| crystal | symmetry | system | theory | result |
|---|---|---|---|---|
| tetragonal CaBa5 | P4/mmm, #123 | neutral interstitial He atom, 24-atom host supercell | HISS | density of states within about 0.4 eV of the Fermi level 1.181 states/eV per atom |
| Ta2WVS8 | P-6m2 | P substituting for S (site 4 of 4), 1 in 24 | r²SCAN+D3(BJ) | density of states within about 0.4 eV of the Fermi level 0.379 states/eV per atom; largest spin moment on one atom 1.017 μB |